Calculated properties

| crystal | space group | functional | net magnetization [μ_B/atom] |
|---|---|---|---|
| HIO3 | P212121 | r2SCAN+D4 | 0.00 |